Simulation summary

formula & symmetry & functional & incompressibility [GPa] \\
\hline
Al$_{4}$GeS$_{4}$ & F$\bar{4}$3m & DFT (r2SCAN) & 33 \\
WLa$_{2}$SrO$_{7}$ & P2$_{1}$/c & DFT (r2SCAN) & 106 \\
TaNbW2S8 & Pmm2 & r²SCAN+D4 & 54 \\
Eu2IrH4 & I4/mmm & DFT (r2SCAN) & 51 \\
HoRbP$_{2}$O$_{7}$ & P2$_{1}$/c & r²SCAN+rVV10 & 40 \\
ZrCa$_{2}$O$_{4}$ & Pbam & DFT (r2SCAN) & 134 \\
PaB$_{12}$ & Fm$\bar{3}$m & DFT (r2SCAN) & 247 \\
VTaO$_{5}$ & C2/c & r²SCAN+U & 56 \\
Ti$_{2}$Sc$_{2}$O$_{7}$ & C2/m & DFT (r2SCAN) & 168 \\
InTlHo & Cmmm & DFT (r2SCAN) & 60 \\
KBiW2O8 & C2/c & DFT (r2SCAN) & 90 \\
hexagonal HoMn$_{6}$Ge$_{6}$ (holmium manganese germanide) & P6/mmm & DFT (r2SCAN) & 135 \\